With binary-encounter-Bethe (BEB) theory on Hartree-Fock orbitals with an ωB97M-V threshold, we obtain for gaseous ZnEt(iPr) (name: ethyl(isopropyl)zinc) (remark: not checked against measurements) a total electron-impact ionization cross section at 70 eV of 16.8 Å², a total electron-impact ionization cross section at 100 eV of 16.4 Å², a total electron-impact ionization cross section at 200 eV of 13.3 Å², a total electron-impact ionization cross section at 500 eV of 8.07 Å² and a total electron-impact ionization cross section at 1000 eV of 5.00 Å².